Simulation summary

With RPBE, we obtain for a 4-atom Ru cluster on TiN(111), with a full layer of O in the places of the next N (lowest form found, unreacted with the surface) (remark: the same calculation in r2SCAN+rVV10 missed its lab check; rests on an intact structure that is metastable against reacting with the surface; an idealized termination) an energy to split into supported clusters of 2 and 2 atoms of 3.76 eV.
With HSE06+D3(BJ)//r2SCAN+rVV10, we obtain for a 4-atom Fe cluster on monolayer WSe2 (lowest form found, unreacted with the surface) (remark: the same calculation in r2SCAN+rVV10 missed its lab check; rests on an intact structure that is metastable against reacting with the surface) an energy to split into supported clusters of 2 and 2 atoms of 1.85 eV.
Calculations on a 4-atom Ni cluster on α-cristobalite SiO2(101) with 4.9 F per nm² (lowest form found, unreacted with the surface) with GGA-PBEsol (remark: the same calculation in r2SCAN+rVV10 missed its lab check; rests on an intact structure that is metastable against reacting with the surface) yield an energy to split into supported clusters of 2 and 2 atoms of 3.82 eV.
Calculations on Ir_4 on single-layer WS₂ (lowest-energy structure found, unreacted with the surface) with HSE06+D3(BJ)//r2SCAN+rVV10 (remark: the same calculation in r2SCAN+rVV10 missed its lab check; rests on an intact structure that is metastable against reacting with the surface) yield an energy to split into supported clusters of 2 and 2 atoms of 3.71 eV.